DFT results

## rhombohedral Pt2CuZn (R-3m)
MACE-MPA-0 (machine-learned potential) results
lowest Γ-point phonon frequency excluding acoustic modes (imaginary reported as negative): 51.38 cm^-1

## tetragonal Li2CdSiTe4 (I-42m)
PBEsol results
C44: 9.50 GPa
ω_max(Γ) of the simulation cell: 376.6 cm^-1
ν (Hill average): 0.343
longitudinal wave velocity of the polycrystalline aggregate: 3.056 km s⁻¹
v_t (polycrystal): 1.494 km s⁻¹
Debye temperature from elastic wave velocities: 161.5 K

## triclinic CuAgN2C2O2 (P-1)
LDA results
remark: doubtful: it includes the strain energy of another functional's geometry
AgNCO–CuNCO mixing energy (Cmcm endmembers as reference): -3.089 meV atom⁻¹

## triclinic ZnIn2S2Se2 (P1)
evGW@r2SCAN results
computed largest energy gap near the Fermi level: 2.507 eV
computed E_LUMO − E_HOMO: 2.507 eV

## tetragonal MgY2Pd3Al4 (P-4m2), neutral point defect V_Al (site 1 of 3), 30 atoms per supercell, pure elements as reference
PET-OMat-S (machine-learned potential) results
E_form: 1.75 eV

## chalcostibite CuSbS2 (Pnma)
PBEsol results
harmonic average of the effective mass of holes over crystal directions: 2.349 mₑ

## rhombohedral MgCu2Zn4(10-11) slab (R-3m), 10.8-Å-thick slab
r2SCAN+rVV10 results
remark: doubtful: the cells may differ in a second way, such as a distortion that only some of them made, so their differences needn't come from the stated change
surface energy γ: 1.23 J/m²

## triclinic NbSe2Cl2 (P-1), 2D sheet, 1-layer-thick film
LDA results
computed smallest valence-to-conduction band gap at the same k-point: 1.149 eV

## monoclinic ScSbSeTe2 (C2/m), 2D sheet, 1-layer-thick film
PET-OMAD-S (machine-learned potential) results
remark: doubtful: it includes the strain energy of another functional's geometry
formation energy: -0.78 eV/atom

## orthorhombic CsUTiTe5 (Pmma)
LDA results
total magnetic moment per atom: 0.21 Bohr magnetons per atom

## SrAsH (P21/m), (110) surface, 15.8 Å film
r2SCAN+D3(BJ)+SOC results
valence band maximum below the vacuum level: 3.70 eV

## tetragonal Cu2InFeSe4(100) slab (I-42m), 11.3-Å-thick slab
r2SCAN results
WF: 5.21 eV

## orthorhombic La5Pd2Al (Fmmm), point defect In_Al, substitution level 1/4
r2SCAN results
electronic density of states near the Fermi level (within about 0.4 eV): 1.079 states/eV per atom

## monoclinic Ca2Nb2O7(110) slab (C2/m), 10.9-Å-thick slab
PBEsol results
computed smallest valence-to-conduction band gap at the same k-point: 3.898 eV

## cubic Ti4Mn4Co4Sn3Ge (P-43m)
r2SCAN+rVV10 results
mean atomic volume: 13.1 Å^3/atom

## monoclinic HfTiSi2O8 (Cm), neutral point defect V_O (site 3 of 8), calculated in a cell of 36 atoms
WC results
computed largest energy gap near the Fermi level: 2.006 eV
computed E_LUMO − E_HOMO: 0.219 eV

## monoclinic CsIn5S8 (C2/m), point defect Cl_S (site 3 of 4), 4.17% Cl-doped
r2SCAN results
cell parameter a: 19.25 Å
lattice parameter b: 3.902 Å
cell length c: 9.430 Å
average bond length at the dopant site (3 nearest neighbors): 2.829 Å
relative change in volume per atom: 0.936 %

## cubic Cr4AgZnS8 (F-43m)
PBEsol results
C44: 34.20 GPa
largest local spin magnetic moment μ_spin: 2.633 μ_B
ν (Hill average): 0.362

## Ba2Pt4InSn (P-3m1), (10-10) surface, 8.0 Å film
HSE06 results
computed band gap: 0.00 eV

## MgWPd6 (P4/mmm), neutral Mg vacancy, 32-atom cell
HSE06 results
electronic density of states near the Fermi level (within about 0.4 eV): 0.240 states/eV per atom

## V3Mo4 (R-3), W substituting for Mo (next to 2 Mo and 6 V), 1 in 16
PET-OMAD-S (machine-learned potential) results
substitution energy: 0.08 eV

## tetragonal Ti2Mo(001) slab (I4/mmm), 14.1-Å-thick slab
PET-OMAD-S (machine-learned potential) results
surface energy γ: 1.41 J/m²

## monoclinic H2Ti6O13 (C2/m), neutral point defect V_Ti (site 2 of 3), calculated in a cell of 42 atoms
GAM results
computed largest energy gap near the Fermi level: 1.737 eV
computed E_LUMO − E_HOMO: 0.440 eV

## LaTaN2O (Fmm2), As substituting for N (6-fold site), 1 in 16
HSE06 results
remark: doubtful: it includes the strain energy of another functional's geometry
substitution energy: 3.69 eV

## monoclinic SrGeN2(001) slab (P2_1/c), 7.9-Å-thick slab
optB88-vdW results
remark: doubtful: it includes the strain energy of another functional's geometry
surface energy γ: 1.34 J/m²

## α-NiMoO4, point defect Sb_Ni (site 2 of 2), substitution level 1/4
HSE06 results
remark: doubtful: it includes the strain energy of another functional's geometry
substitution energy: 3.63 eV

## CaY4Rh5 (P4/mmm), (110) surface, 9.6 Å film
SevenNet-0 (machine-learned potential) results
surface energy γ: 1.07 J/m²

## RbKCa2Sb2 (P4mm)
vdW-DF2 results
mean atomic volume: 42.0 Å^3/atom

## tetragonal Rb5AgO2Te (P4/mmm), point defect Zn_Ag, substitution level 1/4
r2SCAN results
total spin magnetic moment of the cell: 0.926 μ_B
largest local spin magnetic moment μ_spin: 0.023 μ_B

## monoclinic Bi3SbS2Se2Te2 (Pm)
rev-vdW-DF2 results
Sb2SSeTe–Bi2SSeTe mixing energy (Pm endmembers as reference): 0.656 meV atom⁻¹

## Ca4Mg3 (R-3), (11-20) surface, 14.9 Å film
r2SCAN results
computed band gap: 0.00 eV

## hexagonal GaAl5(11-20) slab (P-6m2), 4.3-Å-thick slab
PBEsol results
average distance from each atom to its closest neighbor: 2.694 Å
z_max − z_min of the slab's atomic positions: 2.900 Å
minimum nearest-neighbour distance: 2.654 Å